Simulation summary

CdTaNbO6 (Cm)
functional: LDA
remark: doubtful: it includes the strain energy of another functional's geometry
alloy formation enthalpy from the C2/m parent compounds CdTa2O6 and CdNb2O6: -0.338 meV/atom